[r2SCAN+rVV10] Si2H6(ads) on TiN(111) with NH termination, one NH on every next nitrogen lattice site, coverage 1.08 × 10¹⁴ cm⁻², molecular state (remark: an idealized termination): shortest adsorbate-surface Si(ads)···H(surf) contact (non-bonded) = 2.90 Å, largest change in silicon-silicon bond length on adsorption = 0.014 Å, largest change in Si–H bond distance upon adsorption = 0.002 Å
[HSE06 on r2SCAN geometries] an extra Al atom in amorphous CaMgSi2O6, charge +1, Fermi level at mid-gap, mean over cells' lowest sites (remark: not checked against measurements; a learned potential made the glass): solution energy relative to a free Al atom = -4.58 eV
[r²SCAN] diamond cubic Si (Fd-3m), Mg on Si's site, charge -2, Td symmetry, atom: the defect's Mg, with 4 Si as neighbours: on-site force constant along the stiffest axis (all other atoms fixed) = 8.65 eV/Å², middle eigenvalue of the on-site force-constant matrix with all other atoms held fixed = 8.63 eV/Å², smallest eigenvalue of the on-site force-constant matrix with all other atoms held fixed = 8.30 eV/Å²
[ωB97M-V//PBE0-D3(BJ)] the gas-phase reaction Zr(N(CH3)2)4 → ZrH(N(CH3)2)3 + CH3NCH2 (remark: not checked against measurements): ΔH_rxn at 298 K = 184.4 kJ/mol
[PBEsol + Boltzmann transport with a constant mean free path] HfAs2 (Pnma), geometry optimized at the r²SCAN level, axis convention b < a < c (remark: not checked against measurements): transverse Lorentz-force magnetoresistance Δρ/ρ (mean over three axes, B × MFP = 100 T nm) = 3.7 %, transverse Lorentz-force magnetoresistance Δρ/ρ (mean over three axes, B × MFP = 1000 T nm) = 130 %, orbital Δρ∥/ρ0 averaged over three axes at Bℓ = 100 T·nm = 1.4 %, orbital Δρ∥/ρ0 averaged over three axes at Bℓ = 1000 T·nm = 22 %
[rev-vdW-DF2] the reaction Ta((CH3)3CN)(N(CH3)2)3(NH2)* → Ta((CH3)3CN)(N(CH3)2)3(NH)* + H* on N-terminated ε-TaN(10-11): N-H bond length in the transition state (breaking bond) = 1.35 Å, imaginary frequency of the transition state (magnitude, rigid slab) = 1313 cm^-1, net Bader charge of the adsorbate at the transition state = -1.11 e, zero-point vibrational energy correction to the forward reaction barrier = -0.19 eV
[CCSD(T)//ωB97X-D3(BJ)] the gas-phase dissociative ionization e⁻ + EtCp → C7H8⁺ (SMILES CCC1=CC=C[C]1) + H + 2 e⁻, parent molecule: ethylcyclopentadienyl radical (remark: not checked against measurements; a ground state's spin is unsure): thermodynamic energy threshold E_thr at 0 K = 13.00 eV
[B2GP-PLYP-D3(BJ)//ωB97X-D3(BJ)] electron-impact fragmentation of MoBr2(CO)3 gas into the anion MoBr2(CO)2⁻ and the cation CO⁺ (remark: not checked against measurements; a ground state's spin is unsure): thermodynamic energy threshold E_thr at 0 K = 12.10 eV
[B3LYP-D4/C-PCM] aqueous cleavage of the Si-H bond of SiH(SiH3)2-H (a cluster model of silicon) by water (helped by F⁻), microsolvated by 3 extra waters, 1 mol/L etchant, associative route (remark: this method missed its lab check): Gibbs energy change at 25 °C on going from the structure at the foot of the ωB97M-V barrier to the one at its top = 121.9 kJ/mol
[harmonic transition-state theory on RPBE//rev-vdW-DF2] dissociation of adsorbed SiN(CH3)2 into adsorbed N(CH3)2 and an adsorbed Si atom on Si-terminated NiSi2(111): log10 of the forward rate constant in s⁻¹ at 200 °C = 7.3, log10 of the forward rate constant in s⁻¹ at 300 °C = 8.3, log10 of the forward rate constant in s⁻¹ at 400 °C = 9.1, base-10 logarithm of the per-site reverse rate constant in s⁻¹ at 300 °C and unit coverages = 4.5
[harmonic transition-state theory on rev-vdW-DF2] conversion of the SiH3OC(CH3)(CHC(CH3)(O)) adsorbate to acetylacetonate and SiH3 adspecies at the Ru/Si-terminated (110) surface of the CsCl-type phase of RuSi, acac: acetylacetonate (remark: this method missed its lab check on barriers; it probably has a faster way to split): base-10 logarithm of the per-site reverse rate constant in s⁻¹ at 300 °C and unit coverages = 7.1, log10 of the reactive sticking coefficient at 300 °C = 0.0
[HSE06 on r2SCAN geometries] amorphous In-Ga-Zn oxide (In:Ga:Zn = 1:1:4), Zn atom (bonded to 4 O; 2.68 Å from the defect) at interstitial H (charge -1; as H on metal; nearest metals Zn at 1.7 Å, Zn at 1.8 Å, Zn at 2.2 Å, Zn at 2.7 Å and Zn at 2.9 Å) (remark: such values missed their lab check; a learned potential made the glass; usually not the lowest form at this charge): ⁶⁷Zn quadrupole coupling constant (C_Q) = 23.1 MHz
[HSE06 (relaxed in HSE06)] oxygen interstitial (O_i) in amorphous In-Ga oxide with In:Ga = 1:5, where, in charge state 0, a peroxide bond joins an O lying 1.88 Å from Ga and 2.13 Å from In to an O lying 1.96 and 1.98 Å from two Ga atoms (remark: a learned potential made the glass; not checked against measurements, and a related check on crystals missed; one site in one model): effective U parameter (correlation energy) = -0.26 eV
[transition-state theory on optB88-vdW//r2SCAN+rVV10] β-Si3N4(0001) with surface group densities of 6.0 nm⁻² (OH) and 6.0 nm⁻² (NH), reaction N-H* + HfI4 → N-HfI3* + HI, A = 1.50 nm², P = 10 Pa (remark: r2SCAN+rVV10 missed its lab check on sticking probabilities; includes a surface proton's move; other bonds change too; the saddle may be that of another motion; the slab has a lower form; with estimated vibrations): log10 of net reaction events per site per second at 150 °C, disregarding competing reactions = -11.6, log10 of net reaction events per site per second at 250 °C, disregarding competing reactions = -7.3, log10 of net reaction events per site per second at 350 °C, disregarding competing reactions = -6.2, log10 of net reaction events per site per second at 450 °C, disregarding competing reactions = -5.5
[r2SCAN ΔSCF on r2SCAN+rVV10 geometries] hydroxylated α-Al2O3(0001), with 15.3 bridging OH per nm², surface O atom (bonded to H and Al, and to Al of the adsorbate; donating 2 H bonds to O; 0.2 Å above the adsorbate-free surface's top heavy atom) beside the adsorbed product of the step (O)2AlMe* + H2O → (O)2Al(OH)* + CH4 (earlier: AlMe3 monomer binds at O-H and loses Me as CH4, then the grafted group loses Me as CH4 to another O-H), coverage 0.73 per nm² (remark: its lab check passed, but had no case like this; the product may have lower forms): O 1s core-level binding energy (CLBE, from the surface's pre-adsorption vacuum level, aligned to one measured peak) = 536.40 eV, binding energy offset of the oxygen 1s photoemission peak from the substrate's own peak = 2.16 eV, O 1s XPS shift due to initial-state effects, measured from the substrate's own peak = 1.43 eV, final-state relaxation term in BE(O 1s) − BE(substrate O 1s) = 0.73 eV
[harmonic transition-state theory on optB88-vdW//rev-vdW-DF2] loss of one Cl atom from adsorbed SiCl4 to the Co(0001) surface, leaving SiCl3* and Cl* (remark: the same calculation in rev-vdW-DF2 missed its lab check on barriers; DFT didn't follow the whole path): log10 of the forward rate constant in s⁻¹ at 200 °C = 7.0, log10 of the forward rate constant in s⁻¹ at 300 °C = 8.0, log10 of the forward rate constant in s⁻¹ at 400 °C = 8.7, base-10 logarithm of the per-site reverse rate constant in s⁻¹ at 300 °C and unit coverages = -6.0, log10 of the reactive sticking coefficient at 300 °C = -3.2